Calculations on Be1 Mn1 Se2 in P-4m2 with LDA (remark: doubtful: the gap is so narrow that the bands may be crossed or inverted) yield a computed E_gap of 0.02 eV.
Calculations on a (101) film of CaCu4Zn4 (about 11 Å thick (on the ordered crystal's own axes), with Au for the outermost Cu) with r²SCAN yield a computed E_gap of 0.00 eV.
With GGA-PBEsol, we obtain for Ag1 Ga2 La1 Rh1 in Cmme a density of states N(E) averaged over approximately EF ± 0.4 eV of 0.552 states/eV per atom.
Calculations on MgLaPd2Zn in I-4m2 with r²SCAN yield a ΔHf of -0.68 eV atom⁻¹.
Calculations on the (010) surface of Sr2HfTe4 in Pbam (13.1 Å film) with HSE12s yield a computed E_gap of 1.40 eV.
Calculations on La2MnPt9 in P4/mmm with PBEsol+DMFT yield a long-time d-shell moment in the paramagnet (maximum over sites) of 4.091 μB and a largest instantaneous d-shell moment m_inst of 4.176 μB.
Calculations on the (1 1 0) surface of Ag1 In1 Zr2 in P4/mmm (4.4 Å film) with HLE17 yield a work function φ of 4.26 eV.
With r2SCAN+D3(BJ), we obtain for Ir substituting for Si in beta-MoSi2 in P6222 (1 in 18) a ΔE_sub of 1.63 eV.